DFT results

r2SCAN with HSE06's shift run on amorphous La₀.₆₄Al₀.₂₄Hf₀.₀₆Zr₀.₀₆O₁.₀₉₆N₀.₃₀₉ (remark: a learned potential made the glass) finished: theoretical Tauc gap = 3.71 eV, refractive index at 633 nm = 2.174
r2SCAN with HSE06's shift run on amorphous 36.1Ga₂O₃-27.9In₂O₃-36.1SnO₂ (mol%) (remark: a learned potential made the glass) finished: refractive index at 633 nm = 2.023